Simulation summary

According to HSE, the Mn₂Pt₆Ni(001) surface (space group Fmmm) (t_film = 5.8 Å) (remark: not the ground state; doubtful: it includes the strain energy of another functional's geometry) has a surface energy per unit area of 1.87 J m-2.